Simulation summary

Hf3Ni12Ga [#123] by DFT (r2SCAN) → net magnetic moment 0.02 μB/atom
NiPa4O10 [#2] by r²SCAN+U → net magnetic moment 0.00 μB/atom
NbV2As3 [#26] by DFT (r2SCAN) → net magnetic moment 0.00 μB/atom
Ti6FeSi2 [P-62m] by DFT (r2SCAN) → net magnetic moment 0.00 μB/atom